Simulation summary

We ran r2SCAN+rVV10 on r2SCAN geometries on cleavage fracture on a (001) plane decorated with Al_Si substitutional defects in moly disilicide (#139) (C11b structure, 2.44 Al per nm² or 1 per 4 primitive cells of the plane, charge-neutral cell, cleaved between atomic planes 1.33 Å apart, Si-terminated on both sides) (remark: not checked against measurements) and found that its change in relaxed work of separation per Al atom (bulk-to-surface segregation energy, negative if embrittling) is -0.20 eV, its relative change in relaxed work of separation with respect to the pure crystal is -1.4 % and its ideal work of separation to form two relaxed surfaces is 5.40 J m-2.